First-principles data

Calculations on tetragonal chromium iron aluminum germanide (CrFeAl$_2$Ge$_2$) (P$\bar{4}$m2) ((100) in-plane biaxial strain of +3%, no out-of-plane cell relaxation) with TPSS yield a near-Fermi-level density of states (DOS, window half-width ≈ 0.2 eV) of 0.402 states/eV per atom, a spin polarization near E$_F$ of -37.44 % and a maximum site-projected spin moment of 1.947 μB.
Calculations on Mn2AsBr (P3m1) with HSE06 (remark: doubtful: differences from other cells or methods may come from unequal k-meshes, smearings or other settings) yield a maximum site-projected spin moment of 4.155 μB.
Calculations on a sheet of InS with HSE06@PBE yield an electron affinity of 4.35 eV.
With PET-OMAD-S (machine-learned potential), we obtain for rhombohedral intermetallic HfNb (R$\bar{3}$m) a formation energy of 0.22 eV atom⁻¹.